First-principles data

compound & space group & system & theory & remark & result \\
\hline
hexagonal Hf$_{4}$AlN$_{3}$ & P6$_{3}$/mmc & +1.5% equibiaxial strain in (0001), other strain components zero & PET-MAD-S 1.6 (machine-learned potential) & - & energy relative to the unstrained cell 7.779 meV/atom; mean in-plane stress, positive in tension 5.919 GPa \\
BaCaMn2O6 & P4/mmm & +1.5% biaxial strain in the (001) plane, other dimensions held & PET-OMat-S (machine-learned potential) & not the ground state & energy relative to the unstrained cell 4.437 meV/atom; mean in-plane stress, positive in tension 3.803 GPa \\
Cs2AgScCl6 & P4/mmm & +1.5% biaxial strain in the (001) plane & LDA & - & energy relative to the unstrained cell 3.021 meV/atom; mean in-plane stress, positive in tension 1.216 GPa \\
tetragonal Co$_{2}$NiSi$_{6}$ & I4/mmm & -1% equibiaxial strain in (001) & PET-OMat-S (machine-learned potential) & - & energy relative to the unstrained cell 1.472 meV/atom; mean in-plane stress, positive in tension -1.840 GPa \\
monoclinic SiGe & Cm & +1.5% uniaxial strain parallel to [100] & LDA & - & energy relative to the unstrained cell 1.990 meV/atom; uniaxial stress, positive in tension 2.077 GPa \\
beta-Li$_{2}$SO$_{4}$ & P2$_{1}$/c & -0.75% uniaxial strain parallel to [010] & PBEsol & - & energy relative to the unstrained cell 0.108 meV/atom; uniaxial stress, positive in tension -0.386 GPa \\
monoclinic WMoSi$_{4}$ & P2 & -3% equibiaxial strain in (001) & LDA & doubtful: it includes the strain energy of another functional's geometry & energy relative to the unstrained cell 25.60 meV/atom \\
trigonal ZrHfMo$_{4}$N$_{6}$ & P-3m1 & under uniaxial strain of -3% in the [0001] direction, other dimensions fixed & PET-MAD-S 1.6 (machine-learned potential) & - & energy relative to the unstrained cell 18.72 meV/atom; uniaxial stress, positive in tension -19.13 GPa \\